Simulation summary

- Sr4Bi2O in I4/mmm, #139: r2SCAN+rVV10 Δa/a0 in percent at a ΔV/V0 of 1% 0.31, percent change in lattice parameter c per 1% change in volume 0.38
- TmZn2 in Imma: r2SCAN meta-GGA Δa/a0 in percent at a ΔV/V0 of 1% 0.29, percent change in lattice parameter b per 1% change in volume 0.38, percent change in lattice parameter c per 1% change in volume 0.33